Computed values

CrPd6Pt2 (space group P-1)
functional: r2SCAN
absolute local spin moment on Cr including SOC: 3.16 μB

HfZrMn₄ (space group P6₃mc)
functional: r2SCAN
absolute local spin moment on Hf including SOC: 0.23 μB
absolute local spin moment on Zr including SOC: 0.30 μB

SrIn₂NpF₈ (space group Pmmm)
functional: r2SCAN+U
absolute local spin moment on Np including SOC: 2.51 μB
net μ_spin (SOC): 2.88 μB per formula unit

Rb12NpO7 (space group R-3)
functional: r2SCAN+rVV10
absolute local spin moment on Np including SOC: 0.96 μB

Tl₂AgCo₃F₁₂ (space group R3̄m)
functional: r2SCAN+U
absolute local spin moment on Co including SOC: 3.08 μB
net μ_spin (SOC): 4.00 μB per formula unit

RaPu(PO₄)₂ (space group C2/c)
functional: r2SCAN+U
absolute local spin moment on Pu including SOC: 3.50 μB
net μ_spin (SOC): 3.86 μB per formula unit

BiCr2TaO8 (space group Cmmm)
functional: r2SCAN+U
absolute local spin moment on Cr including SOC: 2.40 μB

CmRhIr (space group Imma)
functional: r2SCAN
absolute local spin moment on curium including SOC: 6.70 μB
net μ_spin (SOC): 6.83 μB per formula unit

Ta₂NbMoS₈ (space group Pmm2)
functional: r2SCAN+rVV10
absolute local spin moment on Nb including SOC: 0.45 μB

TiTaPd₂ (space group P4/mmm)
functional: r2SCAN
absolute local spin moment on Ti including SOC: 0.63 μB

TiAgAuIn (space group I-4m2)
functional: r2SCAN
absolute local spin moment on Ti including SOC: 0.76 μB

CaCuCrTe₃ (space group P2₁/m)
functional: r2SCAN+rVV10
absolute local spin moment on Cr including SOC: 3.20 μB

ZnNiSnO(PO₄)₂ (space group Pnma)
functional: r2SCAN+U
absolute local spin moment on Ni including SOC: 1.73 μB
net μ_spin (SOC): 2.00 μB per formula unit

Sc₃Co₂NiSn₃ (space group P6̄2m)
functional: r2SCAN
absolute local spin moment on Co including SOC: 1.17 μB

CoPt₆Zn (space group P4/mmm)
functional: r2SCAN
absolute local spin moment on Co including SOC: 2.34 μB
net μ_spin (SOC): 3.34 μB per formula unit

K₂Pa₂S₅ (space group Cmce)
functional: r2SCAN+rVV10
absolute local spin moment on Pa including SOC: 0.71 μB
net μ_spin (SOC): 1.85 μB per formula unit